Computed values

Q: What does PBE0-D3(BJ)//ωB97X-D3(BJ) give for the product complex of the gas-phase protolysis Cu(Me-amd) + HCOOH → Cu(HCOO) + HMe-amd (singlet; HMe-amd: N,N'-dimethylacetamidine, Me-amd: N,N'-dimethylacetamidinate) (remark: not checked against measurements)?
A: The H_rel (298 K, separated reactants as zero) is -241.9 kJ mol⁻¹.

Task: estimate the r²SCAN ΔSCF on r²SCAN+rVV10 geometries result for a Cl atom (bonded to Mo) of intact adsorbed MoO2Cl2 on pristine p(2×2)-reconstructed Ge(100) with buckled dimers (surface coverage 0.78 nm⁻²) (remark: not checked against measurements).
Answer: initial-state part of BE(Cl 2p3/2) − BE(2p3/2 of Mo-bonded Cl in MoO2Cl2 gas) -1.09 eV

Q: What does PBE0-D3(BJ)//ωB97X-D3(BJ) give for gaseous TaH2F (name: fluorodihydridotantalum) (remark: the singlet is spin-contaminated, so the true gap is probably about twice this)?
A: The singlet–triplet splitting ΔEST (singlet minus triplet, no ZPE) is 0.26 eV.

Task: estimate the ωB97M-V//ωB97X-D3(BJ) result for the gas-phase DI process e⁻ + MoOCl(OH) → 2e⁻ + MoOCl⁺ + OH (remark: not checked against measurements).
Answer: thermodynamic threshold energy at 0 K 12.83 eV

Q: What does r²SCAN ΔSCF on r²SCAN+rVV10 geometries give for a surface Ga atom (bonded to 3 As, and to O of the adsorbate; 0.5 Å below the adsorbate-free surface's top heavy atom; one of 2 alike) beside reacted O3 (split into O2 (on As and Ga) and O (on Ga)) on clean (110) surface of GaAs (surface coverage 0.74 nm⁻²) (remark: its lab check passed, but had no case like this; its calibration, in a metal, may not carry over; other products may be lower)?
A: The binding energy Eb of the gallium 2p3/2 level with respect to the vacuum level of the surface without adsorbates (calibrated to one measured line) is 1122.01 eV.

Task: estimate the RPBE on rescaled rev-vdW-DF2 geometries result for I in place of one Si atom 0.5 Å below the Si-terminated tetragonal MoSi2(112) surface (I relaxes off the site) (remark: the same calculation in rev-vdW-DF2 missed its lab check on pure metals).
Answer: formation energy of substitutional I on the Si site relative to HI(g) − 1/2 H2(g) and Si(s) -0.13 eV and segregation energy relative to the equivalent site 4.4 Å below the surface (negative if this site is favored) -4.51 eV

Task: estimate the r²SCAN+rVV10 result for the reaction Hf(NH2)* + F* + NH3(g) → Hf(NH2)2* + HF(g) at a top Hf atom (originally bonded to already come out onto the surface, 6.3 Å from its site, and has 6 F) on fluorinated monoclinic HfO2(-111), with 18.3 F per nm² (in a rebuilt form of the surface, 1.31 nm² cell) (remark: not checked against measurements; the surface has many rebuilt forms, and lower ones may exist; the surface is metastable, as it has a lower form).
Answer: reaction energy of ligand uptake 0.73 eV

Task: estimate the DFT-r2SCAN result for layered hexagonal (held flat) Al0.67Sc0.33N with B on 8.33% of the cation sites (stress-free, one quasi-random Al28Sc16B4N48 cell) (remark: not checked against measurements).
Answer: a-axis lattice constant 3.363 Å and unit-cell edge c 4.434 Å

Task: estimate the rev-vdW-DF2 on r²SCAN+rVV10 geometries result for one HCl molecule in amorphous SiO2 (OH/Si = 1/6, modeled as Si36O75H6) (closest guest–host pair H···O at 1.56 Å, in one cell's bottleneck, bounded by a ring of 10 Si plus 10 O and centred 0.68 Å from the nearest atom of the glass without the guest) (remark: not checked against measurements; the glass is a bond-switching model; the top is approximate, as no saddle converged).
Answer: permeation barrier (highest point on the lowest-barrier path through the glass, relative to the free gas) 1.64 eV and bottleneck energy of the easiest diffusion path through the glass, relative to the most stable site 2.04 eV

Task: estimate the DFT-PBEsol result for random substitution of silicon by boron in cubic nickel disilicide (space group Fm-3m, no. 225) (c = 5.8/100 per lattice site, or 9% relative to Si sites only).
Answer: density of states at the Fermi level 0.28 states/(eV atom)

Q: What does RPBE//rev-vdW-DF2 give for CH3C(C)C(CH2)CH3(a) → CH3C(C)C(CH)CH3(a) + H(a) on the Ru(0001) facet (remark: not checked against measurements)?
A: The reaction energy with each species adsorbed separately is -0.53 eV.

Task: estimate the DFT-r2SCAN result for an O atom (bonded to 3 In and 1 Ga; 2.70 Å from the defect) at interstitial H (charge -1; as H on metal; nearest metals In at 1.9 Å, In at 2.0 Å, Ga at 3.0 Å, In at 3.1 Å and In at 3.4 Å) in non-crystalline In-Ga oxide of metal composition In:Ga = 3:1 (remark: such values missed their lab check; a learned potential made the glass; usually not the lowest form at this charge; includes a lasting rearrangement of the glass).
Answer: ¹⁷O quadrupolar coupling constant C_Q -2.41 MHz and EFG asymmetry parameter η 0.56